| Formula | System | Method | Remark | a_iso(²⁷Al) [MHz] | Axial part b of the aluminum-27 hyperfine interaction (A∥ = A_iso + 2b) [MHz] |
|---|---|---|---|---|---|
| wurtzite AlN | pair made of C incorporated on the N sublattice and Hf incorporated on the Al sublattice (C_N–Hf_Al), charge -1, spin 1/2, about Cs symmetry, nucleus: Al with 4 N at 1.90 to 1.94 Å, 2.95 Å from the atom with the most spin, mean of 2 alike | PBEsol on HSE06 geometries | the isotropic part lacks core polarization | 31.1 | 8.42 |